1. PbLi2Sn in Fm-3m: DFT-PBE cell parameter a 7.021 Å, crystal density 6.522 g cm⁻³, average nearest-neighbor distance 3.040 Å, minimum first-shell distance around Li 3.040 Å, longest Li–X distance (X = first-shell neighbor) 3.040 Å
2. MgZnO2 in P3m1, -2% biaxial strain in the (0001) plane: DFT-PBEsol average volume per atom 11.6 Å^3/atom
3. TaSF2 in P4/mmm: DFT (LDA) calculated band gap 0.00 eV
4. Al4O4TeSe in Cmmm: LAK calculated band gap 0.00 eV